{"formula": "PtGe2", "sg": "Fm-3m", "xc": "WC", "electronic DOS in a window of about ±0.2 eV centered on the Fermi energy [states/eV per atom]": 0.428, "mean magnitude of the group velocity on the Fermi surface [10⁵ m/s]": 7.389}
{"formula": "AsTi2", "sg": "P-62m", "xc": "DFT-PBEsol", "ΔHf [eV per atom]": -0.90}
{"formula": "HfSeTe", "sg": "P3m1", "xc": "r2SCAN+D3(BJ)", "unit-cell edge length a [Å]": 3.854, "c [Å]": 19.55, "mass density [g/cm³]": 7.626, "mean nearest-neighbor separation [Å]": 2.762, "shortest Hf–X distance (X in the first shell) [Å]": 2.667, "maximum distance from Hf to its first-shell neighbors [Å]": 2.880}
{"formula": "Ba3FInO4", "sg": "I4/mcm", "xc": "DFT-PBEsol", "lowest ω_opt(Γ) (< 0 if imaginary) [cm^-1]": -48.13, "one-third of the trace of the high-frequency dielectric tensor": 4.145, "long-wavelength refractive index n∞ averaged over polarisation directions": 2.036, "extraordinary minus ordinary refractive index": 0.036}
{"formula": "Au2CuZn", "sg": "P4/mmm", "xc": "MACE-MPA-0 (machine-learned potential)", "remark": "without LO-TO splitting", "ω_max(Γ) [cm^-1]": 166}
{"formula": "Cl4Cs2F2Ge", "sg": "I4/mmm", "case": "at 1 GPa", "xc": "r2SCAN+D3(BJ)", "remark": "without LO-TO splitting", "ω_max(Γ) [cm^-1]": 580}
{"formula": "GeInSb2", "sg": "R-3m", "xc": "optB88-vdW", "remark": "without LO-TO splitting", "ω_max(Γ) [cm^-1]": 125}
{"formula": "WAg5", "sg": "R32", "xc": "DFT-PBEsol", "lowest ω_opt(Γ) (< 0 if imaginary) [cm^-1]": 65.08, "phonon-limited in-plane resistivity ρab at 300 K [uOhm cm]": 100.3, "c-axis ρe-ph at 300 K [uOhm cm]": 53.96, "electron-phonon coupling constant λ": 0.512, "mean free path of electrons at 300 K [nm]": 2.610}